Formula & Symmetry & System & Theory & Result \\
\hline
trigonal ZrPtS$_{3}$Se & P3m1 & neutral point defect V$_\text{Pt}$, 24-atom supercell, elemental reference states & r2SCAN+D3(BJ) & formation energy 3.82 eV \\
rhombohedral CsTcF$_{6}$ & R$\bar{3}$m & - & DFT (r2SCAN) & volume 18.1 Å³ per atom \\
Au5Ag6Ga & C2/m & neutral Au vacancy (next to 6 Ag and 6 Au), 36-atom cell, from the pure elements & DFT (r2SCAN) & formation energy 0.79 eV \\
TiRh3 & Pm-3m & Pt substituting for Ti, 1 in 8 & BEEF-vdW & density of states within about 0.4 eV of the Fermi level 0.969 states/eV per atom \\